Calculated properties

Task: estimate the DD-r2SCANH with spin-orbit coupling result for CsGaO2 (space group Fd-3m).
Answer: excess of the smallest direct bandgap over the fundamental bandgap at the DD-r2SCANH level 0.00 eV

Q: What does DD-r2SCANH with spin-orbit coupling give for Lu2TeO6 (space group P321)?
A: The excess of the smallest direct bandgap over the fundamental bandgap at the DD-r2SCANH level is 0.13 eV.

Q: What does DD-r2SCANH give for B3O4F (space group Fdd2)?
A: The excess of the smallest direct bandgap over the fundamental bandgap at the DD-r2SCANH level is 0.07 eV.

Q: What does DD-r2SCANH with spin-orbit coupling give for Ca4Se3Cl2 (space group C2/m)?
A: The excess of the smallest direct bandgap over the fundamental bandgap at the DD-r2SCANH level is 0.39 eV.

Task: estimate the DD-r2SCANH result for LiHCO3 (space group Cc).
Answer: excess of the smallest direct bandgap over the fundamental bandgap at the DD-r2SCANH level 0.14 eV

Task: estimate the DD-r2SCANH with spin-orbit coupling result for AgBi2SbO6 (space group R3).
Answer: excess of the smallest direct bandgap over the fundamental bandgap at the DD-r2SCANH level 0.15 eV

Q: What does DD-r2SCANH with spin-orbit coupling give for KAuO2 (space group Cmcm)?
A: The excess of the smallest direct bandgap over the fundamental bandgap at the DD-r2SCANH level is 0.50 eV.

Task: estimate the DD-r2SCANH with spin-orbit coupling result for Y(OH)2Cl (space group P21/m).
Answer: excess of the smallest direct bandgap over the fundamental bandgap at the DD-r2SCANH level 0.00 eV

Task: estimate the DD-r2SCANH with spin-orbit coupling result for CdHfN2 (space group P3m1).
Answer: excess of the smallest direct bandgap over the fundamental bandgap at the DD-r2SCANH level 0.00 eV

Task: estimate the DD-r2SCANH with spin-orbit coupling result for SrP (space group P-62m).
Answer: excess of the smallest direct bandgap over the fundamental bandgap at the DD-r2SCANH level 0.74 eV

Q: What does DD-r2SCANH with spin-orbit coupling give for NaZnP (space group P4/nmm)?
A: The excess of the smallest direct bandgap over the fundamental bandgap at the DD-r2SCANH level is 0.00 eV.

Task: estimate the DD-r2SCANH with spin-orbit coupling result for Na3BiSnO5 (space group C2/m).
Answer: excess of the smallest direct bandgap over the fundamental bandgap at the DD-r2SCANH level 0.20 eV

Task: estimate the DD-r2SCANH with spin-orbit coupling result for TiOSe (space group Pmmn).
Answer: excess of the smallest direct bandgap over the fundamental bandgap at the DD-r2SCANH level 0.19 eV

Q: What does DD-r2SCANH with spin-orbit coupling give for beta-BiAsO4?
A: The excess of the smallest direct bandgap over the fundamental bandgap at the DD-r2SCANH level is 0.15 eV.

Q: What does DD-r2SCANH with spin-orbit coupling give for Rb5(AsO4)(ClO4)2 (space group R3m)?
A: The excess of the smallest direct bandgap over the fundamental bandgap at the DD-r2SCANH level is 0.00 eV.

Task: estimate the DD-r2SCANH with spin-orbit coupling result for YPaO4 (space group R-3m).
Answer: excess of the smallest direct bandgap over the fundamental bandgap at the DD-r2SCANH level 0.00 eV

Task: estimate the DD-r2SCANH result for LiPO3 (space group Pbcn).
Answer: excess of the smallest direct bandgap over the fundamental bandgap at the DD-r2SCANH level 0.00 eV

Q: What does DD-r2SCANH give for CaAl2SiO6 (space group Cc)?
A: The excess of the smallest direct bandgap over the fundamental bandgap at the DD-r2SCANH level is 0.08 eV.

Q: What does DD-r2SCANH with spin-orbit coupling give for BaB2O4 (space group R-3c)?
A: The excess of the smallest direct bandgap over the fundamental bandgap at the DD-r2SCANH level is 0.07 eV.

Task: estimate the DD-r2SCANH with spin-orbit coupling result for Li5Hg2As3Se12 (space group I-4).
Answer: excess of the smallest direct bandgap over the fundamental bandgap at the DD-r2SCANH level 0.02 eV

Q: What does DD-r2SCANH give for rock-salt KF?
A: The excess of the smallest direct bandgap over the fundamental bandgap at the DD-r2SCANH level is 0.00 eV.

Q: What does DD-r2SCANH with spin-orbit coupling give for rock-salt AgBr (space group Fm-3m)?
A: The excess of the smallest direct bandgap over the fundamental bandgap at the DD-r2SCANH level is 1.86 eV.

Q: What does DD-r2SCANH with spin-orbit coupling give for BaSr(CO3)2 (space group R-3c)?
A: The excess of the smallest direct bandgap over the fundamental bandgap at the DD-r2SCANH level is 0.00 eV.

Task: estimate the DD-r2SCANH with spin-orbit coupling result for Lu2CdSnO6 (space group R3).
Answer: excess of the smallest direct bandgap over the fundamental bandgap at the DD-r2SCANH level 0.04 eV

Task: estimate the DD-r2SCANH with spin-orbit coupling result for Li2SiTeO6 (space group R3).
Answer: excess of the smallest direct bandgap over the fundamental bandgap at the DD-r2SCANH level 0.21 eV

Task: estimate the DD-r2SCANH with spin-orbit coupling result for CsAsF6 (space group R-3m).
Answer: excess of the smallest direct bandgap over the fundamental bandgap at the DD-r2SCANH level 0.12 eV

Task: estimate the DD-r2SCANH with spin-orbit coupling result for RbZnPO4 (space group P21).
Answer: excess of the smallest direct bandgap over the fundamental bandgap at the DD-r2SCANH level 0.00 eV

Q: What does DD-r2SCANH with spin-orbit coupling give for Zn3Ta2O8 (space group C2/c)?
A: The excess of the smallest direct bandgap over the fundamental bandgap at the DD-r2SCANH level is 0.00 eV.

Task: estimate the DD-r2SCANH with spin-orbit coupling result for CsGaCl4 (space group I41/a).
Answer: excess of the smallest direct bandgap over the fundamental bandgap at the DD-r2SCANH level 0.02 eV

Task: estimate the DD-r2SCANH with spin-orbit coupling result for NaBeAsO4 (space group I-4).
Answer: excess of the smallest direct bandgap over the fundamental bandgap at the DD-r2SCANH level 0.28 eV

Task: estimate the DD-r2SCANH with spin-orbit coupling result for Tl2LuYO4 (space group P3m1).
Answer: excess of the smallest direct bandgap over the fundamental bandgap at the DD-r2SCANH level 0.11 eV

Task: estimate the DD-r2SCANH result for Mg2P2O7·2H2O (space group C2).
Answer: excess of the smallest direct bandgap over the fundamental bandgap at the DD-r2SCANH level 0.33 eV